Calculated properties

compound & symmetry & case & theory & electron affinity (EA) [eV] \\
\hline
NaCdAs & Pnma & (0 0 1) slab, thickness t = 4.0 Å & LDA & 2.54 \\